When a wurtzite Al0.67Sc0.33N(0001) thin-film capacitor with its top and bottom Mo(110) electrodes shorted together (8 cation planes thick, ordered alloy with zigzag chains of the rarer cation, bcc Mo strained to fit the film, abrupt single-domain model, with Ta in place of the metal of the electrode's first plane at its top interface, polarized toward the top interface) is calculated with LDA on r²SCAN+rVV10 geometries (remark: the same calculation in HSE06 missed its lab check), the electron barrier (interface that the polarization points away from) is 0.79 eV, the electron barrier (interface that the polarization points toward) is 1.12 eV, the hole barrier (interface that the polarization points away from) is 2.03 eV and the hole barrier (interface that the polarization points toward) is 1.70 eV.
When the short-circuited V/PbZr0.5Ti0.5O3/V heterostructure (tetragonal P4mm film, all layers (001)-oriented) (17 cation planes thick, ending in (Zr,Ti)O2, ordered alloy, bcc V strained to fit the film, abrupt single-domain model) is calculated with RPBE on r²SCAN+rVV10 geometries (remark: the same calculation in HSE06 missed its lab check; the electrode is strained by up to 5.3%; carriers spilled into the film in r2SCAN+rVV10, so barriers and fields reflect a pinned band edge, not the interface; electrons in the film probably pin an interface's barrier), the electron barrier (interface that the polarization points away from) is 0.06 eV, the electron barrier (interface that the polarization points toward) is -0.17 eV, the hole barrier (interface that the polarization points away from) is 2.42 eV and the hole barrier (interface that the polarization points toward) is 2.65 eV.
When the short-circuited TiN(111)/Pca2_1-Hf0.5Zr0.5O2(001)/TiN(111) heterostructure with each electrode terminated by its Ti plane (8 cation planes thick, ordered alloy, rock-salt TiN strained to the film, abrupt single-domain model, polarization relative to cubic fluorite, Pt in place of the metal of the electrode's first plane at the top interface, polarized away from the top interface) is calculated with RPBE on r²SCAN+rVV10 geometries (remark: the same calculation in HSE06 missed its lab check; an electrode reconstructed; the film became distorted at an interface), the electron barrier (interface that the polarization points away from) is 2.36 eV, the electron barrier (interface that the polarization points toward) is 0.48 eV, the hole barrier (interface that the polarization points away from) is 1.76 eV and the hole barrier (interface that the polarization points toward) is 3.65 eV.
We ran PBEsol in Quantum ESPRESSO on r²SCAN+rVV10 geometries on a slab of hexagonal wurtzite GaN(0001) in contact on both sides with the Mo-terminated surface of short-circuited MoN(0001) electrodes (8 cation planes thick, NiAs-type MoN strained to fit the film, single domain) (remark: the same calculation in HSE06 missed its lab check; an interface reacted; a band edge is near the Fermi level in r2SCAN+rVV10, so carriers may spill into the film; in GaN, electron barriers came out too high and hole barriers too low) and found that its electron barrier (interface that the polarization points away from) is -0.35 eV, its electron barrier (interface that the polarization points toward) is 0.20 eV, its hole barrier (interface that the polarization points away from) is 2.26 eV and its hole barrier (interface that the polarization points toward) is 1.71 eV.